Computed values

## InGaZnO₄ (R3m) containing 3.1×10²¹ cm⁻³ of Ce_In defects (25% of In sites), host crystal with unmixed Ga and Zn layers at its undoped r2SCAN lattice constants, regularly spaced neutral dopants, without spin-orbit effects
HSE06 on r2SCAN geometries results
remark: not checked against measurements
calculated Eg (undoped host): 2.996 eV

## InGaZnO4 (R3m) with Ge on 6.25% of the Zn sites (7.7×10²⁰ cm⁻³), crystal with Ga and Zn in separate layers, periodic array of neutral dopants, at the undoped r2SCAN lattice, no spin-orbit coupling
TASK on r2SCAN geometries results
remark: not checked against measurements
calculated Eg (undoped host): 2.672 eV